[DFT (PBE)] tetragonal sodium tetraselenophosphate (Na3PSe4) [P-421c, No. 114], (100) slab, 18.4 Å film: EA = 4.07 eV